1. Ti2Pd2GaBi (I-42d): PBEsol orientationally averaged effective hole mass (harmonic average) 0.981 m0, polycrystalline shear modulus in the Voigt-Reuss-Hill approximation 45.28 GPa, E_Hill 121.2 GPa, stiffness matrix element C11 168.9 GPa, stiffness matrix element C12 105.1 GPa
2. B2 PdAl, Mg on the Pd site (MgPd), 1 in 16: r2SCAN+D3(BJ)-ATM+SOC substitutional energy 1.85 eV
3. CuZnF5 (C2/c), Cl on the F site (ClF) (site 1 of 3), 1 in 20: r2SCAN+D4 (remark: not the ground state; doubtful: it includes the strain energy of another functional's geometry) substitutional energy 2.13 eV
4. CaFeO3 (Pnma), (100) surface, 7.9 Å film: r2SCAN+rVV10 magnetic moment per atom 0.80 μ_B/atom
5. AuCoO2 (P63/mmc), neutral Co vacancy, 32-atom cell, from the pure elements: r2SCAN E_form 4.45 eV
6. MgTeO4 (F-43m): HSE06 calculated band gap Eg 4.72 eV
7. Fe2Te (P-3m1), two-dimensional structure, 2 layers: r2SCAN+rVV10 magnetic moment per atom 1.94 μ_B/atom
8. delafossite PdCoO2 (R-3m): N12 N(E) within ~0.4 eV of EF 0.263 states/eV per atom
9. CaAuAl (P4/nmm), In substituting for Al, 1 in 8: r2SCAN unit-cell parameter a 4.345 Å, c 7.135 Å, average nearest-neighbor distance at the 4-coordinate dopant site 2.747 Å, relative change in mean atomic volume 1.627 %
10. W3S4Te2 (Cm), Se on the Te site (SeTe) (site 1 of 2), 1 in 6: vdW-DF (remark: doubtful: it includes the strain energy of another functional's geometry) substitutional energy -0.96 eV
11. Hf3TaFe4 (P4/mmm), neutral vacant Hf site (VHf) (site 1 of 2), 32-atom cell: PBEsol N(E) within ~0.4 eV of EF 0.636 states/eV per atom, spin polarisation in the vicinity of the Fermi level 15.43 %, total spin moment per cell 1.494 Bohr magnetons, max. atomic spin moment ms 0.351 Bohr magnetons
12. Nb2Pt3 (C2/m), Fe on the Pt site (FePt) (next to 8 Nb and 4 Pt), 1 in 21: r2SCAN substitutional energy 2.26 eV
13. La3AgO6 (P2/m), Ra on the La site (RaLa) (6-fold site), 1 in 12: mBEEF (remark: doubtful: it includes the strain energy of another functional's geometry) substitutional energy 5.14 eV
14. Zr4BTe4 (C2/m): N12 N(E) within ~0.2 eV of EF 0.358 states/eV per atom
15. MgCd2Se3 (Imm2): PET-OMat-S (machine-learned potential) cell volume per atom 28.9 A^3/atom
16. Pb3CdSnS5 (R3m), (11-20) surface, 8.2 Å film: r2SCAN surface energy 0.21 J m⁻²